DFT results

We ran HSE06 on Sn2Si3C4Ge (R3m) (at 1.5 GPa) and found that its electronic density of states near the Fermi level (within about 0.2 eV) is 0.083 states/eV per atom.
When La3ZnIn2 (P4/mmm) (+0.75% biaxial strain in the (001) plane) is calculated with r²SCAN+SOC, the mean atomic volume is 29.6 Å3/atom.
We ran HSE06 on the zirconium titanium vanadium germanide ZrTi2VGe2 (P4mm) and found that its computed band gap is 0.00 eV.
When Li2LuO6Cl (R-3) (at 8 GPa) is calculated with r2SCAN, the wavenumber of the lowest-lying optical phonon at the Brillouin zone centre (negative if imaginary) is 152.9 cm⁻¹, the average high-frequency dielectric constant is 3.854, the long-wavelength index of refraction (isotropic average) is 1.963 and the optical birefringence (extraordinary minus ordinary) is 0.066.